HSE06 run on monoclinic zirconium oxide, Sr–Ta complex (SrZr–TaZr), charge 0, spin 1/2, about C1 symmetry, nucleus: Zr with 7 O at 2.04 to 2.31 Å, 3.91 Å from the atom with the most spin (remark: this charge is never the stable one; the isotropic part is numerically unsure by about 3 MHz; the isotropic part lacks core polarization) finished: isotropic component of the ⁹¹Zr hyperfine tensor = -7.25 MHz